## iron(III) oxide (Fe2O3) (space group P-1)
r²SCAN results
enthalpy of formation: -1.62 eV atom⁻¹
experiment: Fe2O3 (R-3c): formation enthalpy = -824.2 kJ/mol

## TlAgS2 (space group I-42d)
HSE06 results
enthalpy of formation: -0.22 eV atom⁻¹

## CsAgCl3 (space group I4/mmm), non-spin-polarized
HSEsol results
enthalpy of formation: -1.18 eV atom⁻¹

## Hf5Os4Ir (space group P4/mmm)
PBE results
enthalpy of formation: -0.70 eV atom⁻¹

## NaLiSnTe2 (space group P4/nmm)
r²SCAN+rVV10 results
enthalpy of formation: -0.78 eV atom⁻¹

## RbCl (space group Pm-3m)
r²SCAN results
enthalpy of formation: -2.20 eV atom⁻¹
experiment: RbCl (Fm-3m): formation enthalpy = -103.99 kcal/mol (298 K)

## Mg2IrH6 (space group Fm-3m)
r²SCAN results
enthalpy of formation: -0.29 eV atom⁻¹

## FeSeI (space group P2_1/c)
r²SCAN+rVV10 results
enthalpy of formation: -0.29 eV atom⁻¹